According to DD-RSH-CAM, N on Ge's site in zinc-blende GeSi (F-43m) has a dNN(N–Si) at q = +1 of 2.04 angstrom, a displacement of N from the lattice site in charge state +1 of 0.01 angstrom, a dNN(N–Si) at q = 0 of 1.84 angstrom, a displacement of N from the lattice site in charge state 0 of 0.51 angstrom, a dNN(N–Si) at q = -1 of 1.80 angstrom and a displacement of N from the lattice site in charge state -1 of 0.71 angstrom.